r²SCAN gives AgAu7Ga3 (C2/m, monoclinic) a total DOS at the Fermi energy calculated with SOC of 0.31 per eV per atom.
r²SCAN gives CuPt4S8 (R-3m, rhombohedral) a total DOS at the Fermi energy calculated with SOC of 0.18 per eV per atom and a cohesion energy calculated with SO coupling of 4.05 eV/atom.
r2SCAN+rVV10 predicts that BaSn2Sb2 (R-3m, rhombohedral) has a total DOS at the Fermi energy calculated with SOC of 0.008 per eV per atom.
r²SCAN predicts that YTa4C4 (I4/m) has a total DOS at the Fermi energy calculated with SOC of 0.21 per eV per atom and a cohesion energy calculated with SO coupling of 7.86 eV/atom.
r²SCAN gives La8SnGe5 (I-4) a total DOS at the Fermi energy calculated with SOC of 0.01 per eV per atom.
r²SCAN predicts that Ti4InSnN2 (P-6m2, hexagonal) has a total DOS at the Fermi energy calculated with SOC of 0.58 per eV per atom.
r2SCAN+rVV10 gives RuSb2Te (Immm, orthorhombic) a total DOS at the Fermi energy calculated with SOC of 0.06 per eV per atom.
r²SCAN gives RhPt4Cu3 (I4/mmm) a total DOS at the Fermi energy calculated with SOC of 0.60 per eV per atom and a cohesion energy calculated with SO coupling of 4.81 eV/atom.